Calculated properties

Tl$_{2}$Pb$_{2}$NpO$_{6}$ [C2/m, monoclinic] was studied in r2SCAN+U, where its n(O 2p) per atom summed over filled states equals 4.7 and its O 2p-band center vs. VBM (occupied states) equals -2.18 eV.
Na2MgB4N4H20 [I41/a] was studied in r²SCAN, where its bulk modulus B$_{0}$ equals 17 GPa.
Within HSE06, AgNbS4 [P1] is found to have a calculated band gap of 1.97 eV.
Within r2SCAN+rVV10 shifted to the HSE06 gap, C10H4Ba2O9 [C2/c] is found to have a refractive index at 7° from [001] at a wavelength of 589 nm of 1.70, an index of refraction at 589 nm approximately perpendicular to the bc-plane of 1.94 and a refractive index n$_{b}$ at 589 nm of 1.96.
Within r2SCAN+rVV10, Rb$_{4}$La$_{3}$CeS$_{8}$ [R$\bar{3}$m, rhombohedral] is found to have a Ce–S nearest-neighbor distance of 2.89 Å, a La–S nearest-neighbor distance of 2.91 Å and a Rb–S nearest-neighbor distance of 3.36 Å.
Ba$_{3}$GdIrO$_{6}$ [R$\bar{3}$c, rhombohedral] was studied in r²SCAN, where its electron effective mass in the ab plane equals 5.3 m_0 and its electron effective mass m$_{e}$* along the c direction equals 0.47 m_0.
Ba$_{4}$BiAsO [I4mm, tetragonal] was studied in r2SCAN+rVV10, where its average electron effective mass equals 0.28 m_0.
Ti$_{4}$WCo$_{5}$ [P4/mmm, tetragonal] was studied in r²SCAN, where its C11 equals 288 GPa, its C12 equals 117 GPa, its C13 equals 125 GPa, its C33 equals 287 GPa, its C44 equals 101 GPa and its C66 equals 102 GPa.
Within r²SCAN, CuSn$_{2}$S$_{4}$ [Fd$\bar{3}$m, cubic] (remark: metallic, and in good metals electrons carry most of the heat) is found to have a ratio of bulk to shear moduli (K/G) of 3.15, a longitudinal wave speed c$_{L}$ of 4.69 km s⁻¹, a shear sound velocity of 2.22 km s⁻¹, an average sound speed v$_{avg}$ of 2.49 km s⁻¹, a θ$_{D}$ of 268 K and a minimum lattice thermal conductivity of 0.66 W/(m K).
GaAl3O6 [R-3] was studied in r²SCAN, where its bulk modulus B$_{0}$ equals 251 GPa.
Within r²SCAN, CaYRh$_{2}$In$_{4}$ [Amm2, orthorhombic] is found to have a Bader partial charge averaged over Ca sites of 1.36 e, a Bader partial charge averaged over Y sites of 1.67 e, a Bader partial charge averaged over Rh sites of -1.33 e and a Bader partial charge averaged over In sites of -0.09 e.
Within r²SCAN, La$_{2}$IrZn$_{16}$ [R3m, rhombohedral] is found to have a N(E$_{F}$) of 0.42 per eV per atom.
nitrosyl bromide [P2$_{1}$/c, monoclinic] was studied in r2SCAN+rVV10 shifted to the HSE06 gap, where its RI (long-wavelength limit) equals 2.46, its high-frequency relative permittivity equals 6.07, its real refractive index (589 nm) equals 3.04, its optical anisotropy Δn in the long-wavelength limit equals 0.498, its birefringence (λ = 589 nm) equals 0.759 and its photon energy at which the direct absorption coefficient reaches 1 μm⁻¹ equals 2.42 eV.
RaIn$_{2}$I$_{8}$ [C2/m, monoclinic] was studied in r2SCAN+rVV10, where its n(In 5s) per atom summed over filled states equals 1.0, its In 5s-band center vs. VBM (occupied states) equals -5.68 eV, its n(In 5p) per atom summed over filled states equals 1.6, its n(I 5p) per atom summed over filled states equals 5.3 and its I 5p-band center vs. VBM (occupied states) equals -1.22 eV.
CaSc$_{2}$Pd$_{4}$Zn [R$\bar{3}$m, rhombohedral] was studied in r²SCAN, where its bare plasma frequency ω$_{pl}$ equals 4.84 eV, its rms band velocity at the Fermi level equals 5.64 ×10⁵ m/s, its λ × ρ$_{0}$ equals 12.4 ×10⁻¹⁶ Ω m², its smallest principal plasma frequency equals 4.62 eV, its ħω_p (max) equals 4.94 eV and its ρλ product along the best axis equals 11.8 ×10⁻¹⁶ Ω m².
CsRb$_{4}$CuSb$_{2}$ [R$\bar{3}$m, rhombohedral] was studied in r2SCAN+rVV10, where its ΔE$_{f}$ equals -0.48 eV atom⁻¹.
Within r²SCAN, weberite-type Gd$_{3}$NbO$_{7}$ [Cmcm, orthorhombic] is found to have a C44 of 78.5 GPa, a C55 of 111 GPa and a C66 of 78.4 GPa.
Within r2SCAN shifted to the HSE06 gap, BiTiBO$_{5}$ [C2/c, monoclinic] is found to have a RI (long-wavelength limit) of 2.36, a high-frequency relative permittivity of 5.58, a real refractive index (589 nm) of 2.47, an optical anisotropy Δn in the long-wavelength limit of 0.062, a birefringence (λ = 589 nm) of 0.065 and an Abbe number of 16.
Within r²SCAN, La$_{2}$MnNi$_{9}$ [Cmmm, orthorhombic] is found to have a modulus of the manganese nuclear quadrupole coupling e²Qq/h of 60.8 MHz and a highest Mn NQR frequency of 16.7 MHz.
Within r²SCAN, Ca3Ni4In2 [C2/m] is found to have a C11 of 84.1 GPa, a C12 of 43.5 GPa, a C13 of 40.0 GPa, a C22 of 123 GPa, a C23 of 73.8 GPa and a C33 of 103 GPa.
Within GW (G0W0@r2SCAN), KSrBe$_{2}$(BO$_{3}$)$_{2}$F [P6$_{3}$/m, hexagonal] is found to have a calculated band gap of 8.26 eV.
Within r2SCAN+SOC, C$_{8}$H$_{24}$N$_{4}$P$_{4}$ [I4$_{1}$/a, tetragonal] is found to have a SOC-induced valence-band spin splitting of 0.00 meV, a coefficient α of the SOC-induced valence-band spin splitting of 0.00 eV Å, a SOC-induced conduction-band spin splitting of 0.00 meV and a spin-splitting coefficient α$_{CB}$ of 0.00 eV Å.
Within r²SCAN, CoZnGa$_{4}$ [Ibam, orthorhombic] is found to have a reflectance at 450 nm of 56 %, a reflectance at 550 nm of 54 %, a reflectance at 633 nm of 58 % and a reflectance at 650 nm of 59 %.
Within r2SCAN+rVV10, BaLaIr [R$\bar{3}$m, rhombohedral] is found to have a PDOS(E$_{F}$) of barium 5d orbitals per eV per atom of Ba of 0.43, a PDOS(E$_{F}$) of lanthanum 5d orbitals per eV per atom of La of 0.56, a PDOS(E$_{F}$) of lanthanum 4f orbitals per eV per atom of La of 0.039 and a PDOS(E$_{F}$) of iridium 5d orbitals per eV per atom of Ir of 0.086.
Ti$_{2}$CrSi$_{6}$ [C222, orthorhombic] was studied in r²SCAN, where its net spin moment equals 0.00 μB per atom.
Within r²SCAN, Ba$_{3}$Rh$_{4}$Zn$_{4}$ [I$\bar{4}$3m, cubic] is found to have an average QTAIM atomic volume of Ba of 26.5 Å3, an average QTAIM atomic volume of Rh of 22.2 Å3 and an average QTAIM atomic volume of Zn of 19.1 Å3.
Within HSE06, KFeCr$_{2}$O$_{8}$ [C2/m, monoclinic] is found to have a maximum absolute local magnetic moment on Fe (atomic-sphere integration) of 4.03 μ_B.
Within r2SCAN+U, MgCr$_{2}$O$_{6}$ [Amm2, orthorhombic] is found to have an average QTAIM atomic volume of Mg of 5.1 Å3, an average QTAIM atomic volume of Cr of 7.2 Å3 and an average QTAIM atomic volume of O of 17.3 Å3.
Li$_{2}$CuBr$_{2}$Cl [Cmc2$_{1}$, orthorhombic] was studied in r²SCAN, where its convex hull distance ΔE$_{hull}$ equals 40 meV/atom, its cohesive energy equals 3.19 eV atom⁻¹ and its density ρ equals 3.32 g/cm3.
Within r2SCAN+U, manganese(II) metavanadate [C2/c, monoclinic] is found to have a C44 of 22.3 GPa, a C55 of 28.0 GPa, a C66 of 39.9 GPa, a C15 of -2.5 GPa, a C25 of -5.5 GPa and a C35 of -1.8 GPa.
Within r²SCAN, La2Pd21Si6 [Fm-3m] is found to have a Pd–Si nearest-neighbor distance of 2.38 Å, a nearest-neighbour spacing d(Pd–Pd) of 2.68 Å and a La–Pd nearest-neighbor distance of 2.88 Å.
Within r²SCAN, Sc$_{2}$CuSb [Amm2, orthorhombic] is found to have a N(E$_{F}$) of 0.68 per eV per atom.